Relaxed structures from a DFT study of the reaction O-H* + O-GaCl2* → (O)2GaCl* + HCl (later ligand exchange; following O-H* + GaCl3 → O-GaCl2* + HCl; the grafted Ga is bonded to one O and two OH of the surface) on hydroxylated β-Ga2O3(010), with 5.8 terminal OH and 5.8 bridging OH per nm²

They can include metastable forms and reference structures, such as a clean host or a free molecule. Learned potentials proposed many of the starting structures, and made any amorphous part.

A slab (Cl2Ga49H31O88), relaxed in r2SCAN+rVV10 with the first 64 atoms held:
170
Lattice="11.595 0 0 -2.9132 11.8541 0 0 0 27.5" pbc="T T F"
H 0.086 2.013 6
H 5.876 2.017 6.003
H 3.481 5.823 6.08
H 9.279 5.826 6.08
H 0.776 6.104 6.14
H 6.575 6.106 6.142
H 3.143 9.469 6.338
H 8.938 9.467 6.337
O 2.661 6.245 6.365
O 8.458 6.245 6.366
O -0.102 5.953 6.536
O 5.697 5.956 6.537
O 2.764 10.25 6.752
O 8.56 10.249 6.751
O -0.211 1.915 6.909
O 5.583 1.913 6.912
H -0.789 7.461 7.334
H 5.008 7.463 7.335
H 4.661 0.448 7.402
H 10.461 0.448 7.402
H -1.98 11.414 7.382
H 3.818 11.414 7.382
H 4.384 3.201 7.571
H 10.173 3.206 7.567
Ga 0.117 4.928 8.009
Ga 5.914 4.929 8.009
Ga 2.827 6.977 7.999
Ga 8.624 6.977 8
O 1.466 0.061 8.066
O 7.263 0.061 8.067
O -1.32 7.886 8.054
O 4.477 7.888 8.054
O 1.3 11.826 8.139
O 7.098 11.827 8.137
O 1.547 3.789 8.156
O 7.344 3.789 8.156
O 4.306 3.982 8.152
O 10.102 3.982 8.155
O 1.374 8.075 8.207
O 7.172 8.075 8.207
Ga 1.709 9.922 8.244
Ga 7.506 9.922 8.243
Ga 1.116 1.959 8.26
Ga 6.912 1.959 8.261
Ga 2.921 4.041 9.534
Ga 8.717 4.042 9.535
Ga 4.236 1.048 9.645
Ga 10.034 1.049 9.644
O 2.686 2.036 9.598
O 8.483 2.036 9.598
O 0.06 5.902 9.586
O 5.857 5.903 9.587
O 2.857 5.961 9.554
O 8.654 5.961 9.555
Ga -0.029 7.827 9.558
Ga 5.768 7.827 9.558
O 0.17 9.835 9.603
O 5.967 9.835 9.604
Ga -1.381 10.825 9.586
Ga 4.416 10.825 9.586
O 2.834 9.941 9.747
O 8.632 9.941 9.747
O 0.026 1.931 9.768
O 5.823 1.93 9.769
O -1.29 7.884 11.038
O 4.505 7.878 11.04
O 1.539 3.852 11.136
O 7.339 3.85 11.135
O 4.153 3.983 11.051
O 9.941 3.98 11.062
Ga -0.043 4.842 11.077
Ga 5.768 4.847 11.085
Ga 2.895 7.008 11.06
Ga 8.7 7.004 11.068
O 1.328 8.015 11.136
O 7.128 8.009 11.132
O 10.074 0.047 11.185
O 4.272 0.052 11.189
Ga 1.324 1.874 11.223
Ga 7.128 1.874 11.217
Ga 1.546 9.995 11.209
Ga 7.346 9.993 11.21
O -1.402 11.821 11.155
O 4.393 11.814 11.155
O 8.569 2.051 12.646
Ga 2.981 4.049 12.555
Ga 8.776 4.046 12.596
O 0.037 5.899 12.583
O 5.833 5.89 12.605
O 2.808 5.966 12.578
O 8.613 5.968 12.584
Ga -0.127 7.823 12.565
Ga 5.684 7.806 12.55
O 0.092 9.815 12.641
O 5.893 9.79 12.641
Ga 4.348 1.072 12.728
Ga 10.148 1.063 12.729
O 0.166 1.929 12.746
O 5.966 1.923 12.743
O 2.771 2.072 12.67
O 2.705 9.935 12.739
O 8.512 9.939 12.736
Ga -1.479 10.821 12.711
Ga 4.323 10.8 12.702
O 4.256 4.032 14.033
O -1.41 7.879 14.014
O 4.39 7.858 14.022
O 10.028 4.022 14.066
Ga 0.019 4.893 14.112
Ga 5.872 4.877 14.149
Ga 2.789 7.006 14.084
Ga 8.62 6.96 14.124
O 1.232 7.965 14.139
O 7.063 7.954 14.134
O 10.073 0.015 14.238
Ga 7.232 1.875 14.229
O 1.594 3.911 14.186
O 7.429 3.908 14.161
Ga 1.436 9.973 14.22
Ga 7.255 9.958 14.226
O 4.276 0.049 14.259
Ga 1.395 1.896 14.272
O -1.427 11.835 14.264
O 4.368 11.796 14.257
Ga 3.111 4.02 15.487
Ga 5.567 7.82 15.466
Ga -0.306 7.868 15.534
O 5.83 2.035 15.615
O 8.592 2.116 15.583
Ga 8.898 4.001 15.629
O 2.806 5.929 15.609
O 0.097 5.978 15.615
O 0.056 9.713 15.588
O 5.845 9.661 15.6
O 0.033 1.952 15.668
O 2.804 2.182 15.652
O 5.871 5.935 15.653
O 8.67 5.949 15.672
O 2.752 9.839 15.714
O 8.544 9.902 15.739
Ga 4.246 1.05 15.817
Ga 10.018 1.007 15.807
Ga -1.399 10.809 15.813
Ga 4.393 10.77 15.803
H -0.115 2.775 16.186
H -0.369 5.48 16.332
H 6.272 2.296 16.441
H 3.196 6.397 16.369
H 9.184 6.455 16.365
H 2.223 10.192 16.459
H 8.006 10.322 16.457
O 10.387 4.03 16.824
O -1.335 7.561 17.042
O 4.653 7.386 17.118
O 4.07 4.277 17.154
O 4.481 0.073 17.314
O 7.306 11.808 17.261
O 4.514 11.546 17.418
O -1.201 11.553 17.435
Ga 5.501 5.532 17.451
H -1.679 8.34 17.486
Cl 7.264 3.985 17.618
H 0.907 0.141 17.729
H 6.439 11.677 17.682
H 0.691 11.752 17.7
H 10.135 4.016 17.752
H 3.647 11.814 17.751
H 3.967 3.624 17.853
H 4.599 7.981 17.875
Cl 5.466 5.931 19.592

A slab (Cl2Ga49H31O88), relaxed in r2SCAN+rVV10 with the first 64 atoms held:
170
Lattice="11.595 0 0 -2.9132 11.8541 0 0 0 27.5" pbc="T T F"
H 0.086 2.013 6
H 5.876 2.017 6.003
H 3.481 5.823 6.08
H 9.279 5.826 6.08
H 0.776 6.104 6.14
H 6.575 6.106 6.142
H 3.143 9.469 6.338
H 8.938 9.467 6.337
O 2.661 6.245 6.365
O 8.458 6.245 6.366
O -0.102 5.953 6.536
O 5.697 5.956 6.537
O 2.764 10.25 6.752
O 8.56 10.249 6.751
O -0.211 1.915 6.909
O 5.583 1.913 6.912
H -0.789 7.461 7.334
H 5.008 7.463 7.335
H 4.661 0.448 7.402
H 10.461 0.448 7.402
H -1.98 11.414 7.382
H 3.818 11.414 7.382
H 4.384 3.201 7.571
H 10.173 3.206 7.567
Ga 0.117 4.928 8.009
Ga 5.914 4.929 8.009
Ga 2.827 6.977 7.999
Ga 8.624 6.977 8
O 1.466 0.061 8.066
O 7.263 0.061 8.067
O -1.32 7.886 8.054
O 4.477 7.888 8.054
O 1.3 11.826 8.139
O 7.098 11.827 8.137
O 1.547 3.789 8.156
O 7.344 3.789 8.156
O 4.306 3.982 8.152
O 10.102 3.982 8.155
O 1.374 8.075 8.207
O 7.172 8.075 8.207
Ga 1.709 9.922 8.244
Ga 7.506 9.922 8.243
Ga 1.116 1.959 8.26
Ga 6.912 1.959 8.261
Ga 2.921 4.041 9.534
Ga 8.717 4.042 9.535
Ga 4.236 1.048 9.645
Ga 10.034 1.049 9.644
O 2.686 2.036 9.598
O 8.483 2.036 9.598
O 0.06 5.902 9.586
O 5.857 5.903 9.587
O 2.857 5.961 9.554
O 8.654 5.961 9.555
Ga -0.029 7.827 9.558
Ga 5.768 7.827 9.558
O 0.17 9.835 9.603
O 5.967 9.835 9.604
Ga -1.381 10.825 9.586
Ga 4.416 10.825 9.586
O 2.834 9.941 9.747
O 8.632 9.941 9.747
O 0.026 1.931 9.768
O 5.823 1.93 9.769
O -1.287 7.869 11.043
O 4.509 7.885 11.046
O 7.342 3.846 11.131
O 1.536 3.859 11.132
O 4.143 3.984 11.054
O 9.951 3.98 11.058
Ga 5.763 4.831 11.063
Ga -0.038 4.857 11.089
Ga 2.905 7.004 11.074
Ga 8.697 6.993 11.08
O 1.331 8.007 11.138
O 7.131 8.008 11.137
O 10.077 0.045 11.184
O 4.268 0.051 11.186
Ga 1.322 1.878 11.216
Ga 7.129 1.866 11.217
Ga 1.55 9.995 11.21
Ga 7.348 9.987 11.208
O -1.407 11.823 11.151
O 4.401 11.81 11.156
O 8.569 2.05 12.647
Ga 8.791 4.034 12.572
Ga 2.959 4.065 12.562
O 0.018 5.882 12.624
O 5.843 5.901 12.559
O 2.805 5.98 12.603
O 8.627 5.955 12.603
Ga -0.106 7.814 12.558
Ga 5.68 7.815 12.573
O 0.104 9.811 12.636
O 5.896 9.793 12.645
Ga 4.339 1.074 12.725
Ga 10.147 1.062 12.725
O 5.969 1.897 12.736
O 0.155 1.952 12.742
O 2.763 2.073 12.654
O 2.714 9.938 12.736
O 8.511 9.936 12.732
Ga -1.473 10.806 12.696
Ga 4.327 10.802 12.709
O 4.259 4.013 14.003
O -1.389 7.908 14.001
O 7.36 3.87 14.121
O 10.027 3.959 14.102
Ga 5.836 4.903 14.077
Ga 8.64 6.985 14.139
O 4.415 7.817 14.054
O 10.098 0.033 14.245
Ga 7.203 1.83 14.246
Ga 1.408 1.914 14.23
O 1.611 3.925 14.178
Ga 0.011 4.854 14.153
Ga 2.804 6.97 14.158
O 7.063 7.939 14.152
O 1.261 7.979 14.154
Ga 1.457 9.99 14.221
Ga 7.249 9.957 14.218
O -1.428 11.84 14.231
O 4.264 0.054 14.251
O 4.376 11.782 14.273
Ga 3.19 4.001 15.528
Ga 8.702 4.013 15.493
Ga -0.272 7.899 15.489
O 5.83 1.959 15.639
O 8.609 2.126 15.582
O 2.766 2.164 15.632
O 5.992 5.927 15.613
O 8.867 5.92 15.596
O 0.137 6.018 15.61
Ga 5.557 7.837 15.554
O 0.051 9.739 15.597
O 5.883 9.69 15.587
O 0.066 2.031 15.71
O 2.862 5.899 15.697
O 2.744 9.897 15.706
O 8.569 9.858 15.706
Ga 4.213 1.038 15.824
Ga 10.049 1.039 15.803
Ga -1.415 10.829 15.779
Ga 4.411 10.752 15.84
H 5.801 2.739 16.224
H 5.555 5.444 16.353
H 3.414 6.393 16.376
H 8.019 10.188 16.447
H 0.614 1.809 16.483
H 0.062 5.633 16.506
H 2.22 10.201 16.475
O 4.523 4.038 16.86
O 4.373 7.616 16.965
O -1.281 7.707 17.083
O 4.393 0.036 17.309
O 10.267 0.03 17.288
O 8.168 4.335 17.294
O -1.394 11.729 17.345
Ga 9.089 6.154 17.433
O 4.588 11.574 17.425
H -1.52 8.507 17.562
H 6.667 0.097 17.73
H 6.478 11.732 17.687
H -2.288 11.754 17.723
H 0.614 11.767 17.729
H 4.249 3.942 17.776
H 4.798 7.586 17.827
H 8.416 3.659 17.933
Cl -0.785 5.077 18.413
Cl 7.56 7.334 18.442

A slab (Cl2Ga49H31O88), relaxed in r2SCAN+rVV10 with the first 64 atoms held:
170
Lattice="11.595 0 0 -2.9132 11.8541 0 0 0 27.5" pbc="T T F"
H 0.086 2.013 6
H 5.876 2.017 6.003
H 3.481 5.823 6.08
H 9.279 5.826 6.08
H 0.776 6.104 6.14
H 6.575 6.106 6.142
H 3.143 9.469 6.338
H 8.938 9.467 6.337
O 2.661 6.245 6.365
O 8.458 6.245 6.366
O -0.102 5.953 6.536
O 5.697 5.956 6.537
O 2.764 10.25 6.752
O 8.56 10.249 6.751
O -0.211 1.915 6.909
O 5.583 1.913 6.912
H -0.789 7.461 7.334
H 5.008 7.463 7.335
H 4.661 0.448 7.402
H 10.461 0.448 7.402
H -1.98 11.414 7.382
H 3.818 11.414 7.382
H 4.384 3.201 7.571
H 10.173 3.206 7.567
Ga 0.117 4.928 8.009
Ga 5.914 4.929 8.009
Ga 2.827 6.977 7.999
Ga 8.624 6.977 8
O 1.466 0.061 8.066
O 7.263 0.061 8.067
O -1.32 7.886 8.054
O 4.477 7.888 8.054
O 1.3 11.826 8.139
O 7.098 11.827 8.137
O 1.547 3.789 8.156
O 7.344 3.789 8.156
O 4.306 3.982 8.152
O 10.102 3.982 8.155
O 1.374 8.075 8.207
O 7.172 8.075 8.207
Ga 1.709 9.922 8.244
Ga 7.506 9.922 8.243
Ga 1.116 1.959 8.26
Ga 6.912 1.959 8.261
Ga 2.921 4.041 9.534
Ga 8.717 4.042 9.535
Ga 4.236 1.048 9.645
Ga 10.034 1.049 9.644
O 2.686 2.036 9.598
O 8.483 2.036 9.598
O 0.06 5.902 9.586
O 5.857 5.903 9.587
O 2.857 5.961 9.554
O 8.654 5.961 9.555
Ga -0.029 7.827 9.558
Ga 5.768 7.827 9.558
O 0.17 9.835 9.603
O 5.967 9.835 9.604
Ga -1.381 10.825 9.586
Ga 4.416 10.825 9.586
O 2.834 9.941 9.747
O 8.632 9.941 9.747
O 0.026 1.931 9.768
O 5.823 1.93 9.769
O -1.288 7.87 11.041
O 4.509 7.885 11.045
O 7.343 3.846 11.132
O 1.536 3.859 11.132
O 4.143 3.987 11.054
O 9.953 3.98 11.058
Ga 5.764 4.833 11.066
Ga -0.037 4.859 11.092
Ga 2.906 7.005 11.072
Ga 8.697 6.993 11.079
O 1.331 8.008 11.138
O 7.133 8.009 11.14
O 10.075 0.043 11.184
O 4.269 0.05 11.186
Ga 1.321 1.878 11.216
Ga 7.128 1.868 11.215
Ga 1.548 9.995 11.21
Ga 7.351 9.986 11.212
O -1.408 11.823 11.15
O 4.401 11.811 11.154
O 8.57 2.05 12.647
Ga 8.795 4.033 12.572
Ga 2.959 4.065 12.562
O 0.016 5.886 12.626
O 5.847 5.902 12.563
O 2.802 5.98 12.599
O 8.625 5.951 12.599
Ga -0.109 7.817 12.558
Ga 5.679 7.816 12.575
O 0.104 9.812 12.634
O 5.898 9.793 12.649
Ga 4.337 1.074 12.725
Ga 10.146 1.054 12.727
O 0.15 1.949 12.74
O 5.965 1.903 12.733
O 2.762 2.075 12.651
O 2.713 9.938 12.738
O 8.511 9.938 12.741
Ga -1.472 10.807 12.696
Ga 4.328 10.797 12.7
O 4.258 4.012 14.001
O 4.412 7.82 14.044
O -1.401 7.91 13.992
O 7.358 3.87 14.128
O 10.034 3.956 14.102
Ga 5.834 4.905 14.083
Ga 8.634 6.973 14.137
O 10.096 0.022 14.249
Ga 7.203 1.841 14.236
Ga 1.404 1.924 14.227
O 1.604 3.926 14.175
Ga 0.011 4.865 14.159
Ga 2.803 6.969 14.154
O 7.067 7.948 14.165
O 1.259 7.984 14.159
Ga 7.253 9.946 14.234
Ga 1.46 9.987 14.227
O -1.425 11.85 14.223
O 4.272 0.054 14.253
O 4.375 11.793 14.256
Ga 3.192 4.006 15.531
Ga 8.712 4.003 15.496
Ga -0.295 7.907 15.488
O 5.842 1.955 15.646
O 8.611 2.116 15.577
O 2.772 2.169 15.619
O 5.964 5.94 15.614
O 8.839 5.904 15.589
O 0.122 6.032 15.619
Ga 5.539 7.835 15.568
O 0.042 9.747 15.585
O 5.862 9.685 15.596
O 0.075 2.022 15.722
O 2.841 5.892 15.687
O 2.74 9.913 15.743
Ga 10.058 1.04 15.801
Ga 4.216 1.052 15.82
O 8.569 9.895 15.763
Ga 4.41 10.785 15.816
Ga -1.401 10.86 15.78
H 5.83 2.721 16.249
H 5.54 5.449 16.358
H 3.383 6.414 16.365
H 0.634 1.741 16.472
H 0.05 5.648 16.517
H 2.206 10.326 16.463
H 8.011 10.318 16.462
O 4.529 4.023 16.858
O 4.387 7.492 16.982
O -1.38 7.777 17.042
H -1.973 8.537 17.12
O 4.414 0.001 17.275
O 10.259 -0.001 17.27
O 8.24 4.31 17.312
O -1.376 11.846 17.298
Ga 9.083 6.167 17.43
O 4.591 11.537 17.437
H 4.049 8.255 17.459
H 6.689 0.103 17.737
H 0.644 11.737 17.714
H 6.468 11.697 17.665
H 4.261 4.144 17.773
H -2.227 11.769 17.757
H 8.51 3.644 17.953
Cl -0.742 5.196 18.426
Cl 7.502 7.3 18.387

A slab (Cl2Ga49H31O88), relaxed in r2SCAN+rVV10 with the first 64 atoms held:
170
Lattice="11.595 0 0 -2.9132 11.8541 0 0 0 27.5" pbc="T T F"
H 0.086 2.013 6
H 5.876 2.017 6.003
H 3.481 5.823 6.08
H 9.279 5.826 6.08
H 0.776 6.104 6.14
H 6.575 6.106 6.142
H 3.143 9.469 6.338
H 8.938 9.467 6.337
O 2.661 6.245 6.366
O 8.458 6.245 6.366
O -0.102 5.953 6.536
O 5.697 5.956 6.538
O 2.764 10.25 6.752
O 8.56 10.249 6.75
O -0.211 1.915 6.909
O 5.583 1.913 6.912
H -0.789 7.461 7.334
H 5.008 7.463 7.335
H 4.661 0.448 7.402
H 10.461 0.448 7.402
H -1.98 11.414 7.382
H 3.818 11.414 7.382
H 4.384 3.201 7.571
H 10.173 3.206 7.567
Ga 0.117 4.928 8.009
Ga 5.914 4.929 8.009
Ga 2.827 6.977 7.999
Ga 8.624 6.977 8
O 1.466 0.061 8.066
O 7.262 0.062 8.067
O -1.32 7.886 8.054
O 4.476 7.888 8.054
O 1.3 11.826 8.138
O 7.098 11.827 8.137
O 1.547 3.789 8.156
O 7.344 3.789 8.156
O 4.306 3.982 8.152
O 10.102 3.982 8.155
O 1.374 8.075 8.206
O 7.172 8.075 8.206
Ga 1.709 9.922 8.244
Ga 7.506 9.922 8.244
Ga 1.116 1.959 8.26
Ga 6.912 1.959 8.261
Ga 2.921 4.041 9.534
Ga 8.717 4.042 9.535
Ga 4.236 1.048 9.644
Ga 10.034 1.049 9.644
O 2.686 2.036 9.598
O 8.483 2.036 9.598
O 0.06 5.902 9.586
O 5.857 5.903 9.587
O 2.857 5.961 9.554
O 8.654 5.961 9.554
Ga -0.03 7.827 9.558
Ga 5.768 7.827 9.558
O 0.17 9.834 9.603
O 5.967 9.835 9.604
Ga -1.381 10.825 9.586
Ga 4.416 10.825 9.586
O 2.834 9.941 9.747
O 8.632 9.941 9.747
O 0.026 1.931 9.768
O 5.823 1.93 9.769
O 4.15 3.986 11.047
O -1.284 7.883 11.042
O 1.539 3.853 11.129
O 7.336 3.85 11.134
O 9.94 3.976 11.063
Ga -0.046 4.836 11.068
Ga 5.764 4.847 11.083
Ga 2.9 7.001 11.07
Ga 8.7 7.011 11.062
O 4.506 7.881 11.051
O 1.334 8.013 11.139
O 7.128 8.011 11.135
O 4.278 0.05 11.19
O 10.073 0.046 11.186
Ga 1.327 1.868 11.22
Ga 7.123 1.874 11.219
Ga 1.553 9.996 11.214
Ga 7.348 9.99 11.212
O -1.402 11.813 11.156
O 4.396 11.815 11.155
Ga 2.968 4.049 12.546
Ga 8.77 4.047 12.593
O 0.05 5.893 12.576
O 5.836 5.894 12.598
O 2.827 5.975 12.596
O 8.618 5.966 12.571
Ga -0.099 7.814 12.56
Ga 5.677 7.81 12.57
O 0.105 9.804 12.649
O 5.896 9.789 12.641
Ga 4.348 1.073 12.732
Ga 10.146 1.069 12.724
O 0.16 1.936 12.737
O 5.966 1.928 12.746
O 2.766 2.061 12.651
O 8.569 2.06 12.654
O 2.717 9.928 12.744
O 8.515 9.935 12.739
Ga -1.469 10.808 12.709
Ga 4.33 10.805 12.706
O 4.244 4.002 13.996
O -1.379 7.845 14.011
O 10.016 4.052 14.074
Ga 0.027 4.873 14.09
Ga 5.849 4.863 14.128
Ga 2.846 6.988 14.134
Ga 8.637 6.953 14.106
O 4.431 7.855 14.093
O 7.09 7.948 14.14
O 10.073 0.036 14.24
Ga 7.229 1.885 14.24
O 1.586 3.89 14.166
O 7.422 3.917 14.167
O 1.265 7.947 14.174
Ga 1.458 9.972 14.232
Ga 7.257 9.98 14.226
O 4.283 0.048 14.26
Ga 1.392 1.887 14.258
O -1.432 11.828 14.254
O 4.37 11.812 14.254
Ga 3.151 3.991 15.476
Ga 5.699 7.803 15.509
Ga -0.291 7.882 15.528
O 5.831 2.037 15.62
O 8.585 2.145 15.61
O 2.79 2.156 15.621
Ga 8.887 4.024 15.636
O 0.156 5.945 15.644
O 5.681 5.883 15.62
O 0.055 9.719 15.581
O 5.852 9.686 15.56
O 0.022 1.963 15.654
O 2.742 5.898 15.67
O 8.633 5.965 15.668
O 2.758 9.853 15.731
O 8.551 9.903 15.736
Ga 10.007 1.021 15.814
Ga 4.245 1.052 15.823
Ga -1.397 10.82 15.812
Ga 4.403 10.773 15.797
H 1.786 5.949 15.92
H -0.091 2.778 16.186
H -0.375 5.429 16.327
H 9.15 6.467 16.362
H 6.234 2.331 16.451
H 2.234 10.241 16.466
H 8.012 10.317 16.456
O 10.392 4.091 16.82
O -1.318 7.532 17.024
O 4.199 4.098 17.062
O 4.489 0.039 17.295
O 7.318 11.82 17.263
O 5.719 7.47 17.375
O -1.203 11.56 17.435
O 4.547 11.56 17.407
Ga 5.493 5.518 17.474
H -1.665 8.305 17.478
H 0.897 0.13 17.734
Cl 7.318 4.14 17.716
H 10.144 4.12 17.749
H 0.705 11.734 17.702
H 6.45 11.684 17.683
H 3.685 11.823 17.756
H 3.799 3.793 17.885
H 5.506 8.073 18.093
Cl 4.775 5.624 19.559

A slab (ClGa49H30O88), relaxed in r2SCAN+rVV10 with the first 64 atoms held:
168
Lattice="11.595 0 0 -2.9132 11.8541 0 0 0 27.5" pbc="T T F"
H 0.086 2.013 6
H 5.876 2.017 6.003
H 3.481 5.823 6.08
H 9.279 5.826 6.08
H 0.776 6.104 6.14
H 6.575 6.106 6.142
H 3.143 9.469 6.338
H 8.938 9.467 6.337
O 2.661 6.245 6.366
O 8.458 6.245 6.366
O -0.102 5.953 6.536
O 5.697 5.956 6.538
O 2.764 10.25 6.752
O 8.56 10.249 6.75
O -0.211 1.915 6.909
O 5.583 1.913 6.912
H -0.789 7.461 7.334
H 5.008 7.463 7.335
H 4.661 0.448 7.402
H 10.461 0.448 7.402
H -1.98 11.414 7.382
H 3.818 11.414 7.382
H 4.384 3.201 7.571
H 10.173 3.206 7.567
Ga 0.117 4.928 8.009
Ga 5.914 4.929 8.009
Ga 2.827 6.977 7.999
Ga 8.624 6.977 8
O 1.466 0.061 8.066
O 7.262 0.062 8.067
O -1.32 7.886 8.054
O 4.476 7.888 8.054
O 1.3 11.826 8.138
O 7.098 11.827 8.137
O 1.547 3.789 8.156
O 7.344 3.789 8.156
O 4.306 3.982 8.152
O 10.102 3.982 8.155
O 1.374 8.075 8.206
O 7.172 8.075 8.206
Ga 1.709 9.922 8.244
Ga 7.506 9.922 8.244
Ga 1.116 1.959 8.26
Ga 6.912 1.959 8.261
Ga 2.921 4.041 9.534
Ga 8.717 4.042 9.535
Ga 4.236 1.048 9.644
Ga 10.034 1.049 9.644
O 2.686 2.036 9.598
O 8.483 2.036 9.598
O 0.06 5.902 9.586
O 5.857 5.903 9.587
O 2.857 5.961 9.554
O 8.654 5.961 9.554
Ga -0.03 7.827 9.558
Ga 5.768 7.827 9.558
O 0.17 9.834 9.603
O 5.967 9.835 9.604
Ga -1.381 10.825 9.586
Ga 4.416 10.825 9.586
O 2.834 9.941 9.747
O 8.632 9.941 9.747
O 0.026 1.931 9.768
O 5.823 1.93 9.769
O -1.286 7.88 11.043
O 4.506 7.899 11.048
O 7.341 3.84 11.126
O 1.532 3.855 11.122
O 4.139 3.977 11.054
O 9.953 3.972 11.059
Ga 5.759 4.824 11.055
Ga -0.04 4.858 11.093
Ga 2.906 7.005 11.077
Ga 8.7 7 11.077
O 1.334 8.016 11.137
O 7.133 8.014 11.143
O 4.27 0.049 11.188
O 10.072 0.036 11.181
Ga 1.321 1.873 11.217
Ga 7.127 1.869 11.211
Ga 1.555 9.997 11.214
Ga 7.357 9.983 11.215
O -1.405 11.819 11.151
O 4.408 11.813 11.153
O 5.829 5.903 12.543
O 2.757 2.057 12.648
Ga 8.8 4.033 12.577
Ga 2.929 4.067 12.554
O 0.022 5.89 12.617
O 8.617 5.947 12.581
O 2.828 5.987 12.6
Ga -0.096 7.813 12.554
Ga 5.672 7.813 12.571
Ga 10.153 1.036 12.728
Ga 4.34 1.07 12.729
O 0.151 1.922 12.742
O 5.974 1.891 12.735
O 8.583 2.041 12.658
O 0.11 9.815 12.656
O 5.907 9.79 12.662
O 2.722 9.963 12.743
Ga -1.458 10.822 12.706
Ga 4.342 10.808 12.703
O 8.518 9.967 12.754
O 4.215 3.978 13.994
Ga 5.796 4.854 14.035
O -1.386 7.862 14.001
O 1.548 3.9 14.117
O 7.359 3.877 14.068
O 9.987 4.034 14.135
O 4.436 7.832 14.101
O 1.301 7.995 14.142
Ga 1.414 1.934 14.23
Ga 7.246 1.851 14.219
Ga -0.016 4.898 14.185
Ga 2.844 6.932 14.201
Ga 8.657 6.892 14.156
O 7.13 7.952 14.153
Ga 1.478 9.985 14.237
Ga 7.27 9.963 14.241
O 10.101 0.041 14.278
O 4.285 0.068 14.28
O -1.4 11.849 14.25
O 4.413 11.8 14.265
Ga 3.128 4.098 15.506
Ga 8.595 4.12 15.524
O 5.829 5.859 15.529
Ga 5.708 7.773 15.498
Ga -0.229 7.853 15.456
O 5.88 2.011 15.607
O 2.794 2.237 15.643
O 8.638 2.214 15.626
O 0.06 9.699 15.631
O 5.881 9.661 15.597
O 0.111 2.024 15.742
O 2.67 5.881 15.687
O 8.779 5.948 15.713
O 0.203 6.007 15.694
O 2.767 9.893 15.746
Ga 4.248 1.125 15.814
Ga 10.067 1.104 15.807
H 1.248 5.949 15.839
O 8.582 9.905 15.815
Ga -1.363 10.845 15.798
Ga 4.436 10.764 15.811
H 6.2 2.563 16.34
H 0.673 1.696 16.471
H 2.243 10.284 16.477
H 8.024 10.403 16.47
H 9.5 6.836 16.565
H 9.413 8.417 16.84
O -1.547 7.679 16.914
O 7.276 4.111 17.04
O 4.331 4.136 17.057
O 1.57 0.011 17.3
O 10.254 0.021 17.258
O 4.455 0.102 17.291
Ga 5.807 5.364 17.341
O 5.651 7.336 17.351
O 4.595 11.567 17.414
H 6.459 11.73 17.647
H 6.659 0.043 17.734
H 0.684 11.832 17.725
H -2.184 11.776 17.772
H 7.571 3.719 17.871
H 3.978 3.817 17.895
H 5.621 7.914 18.118
Cl 5.857 5.179 19.541
